* gaseous [Lu(NMe2)3]2: PBE0-D3(BJ) minimum Lu-N distance from the central atom to a ligand 2.110 angstrom, max. Lu-N bond length (central atom to ligand) 2.322 angstrom, IAO atomic charge at the Lu center 1.16 e, Bader partial charge on the Lu centre 2.06 e, M–M distance, where M is the central atom 3.380 angstrom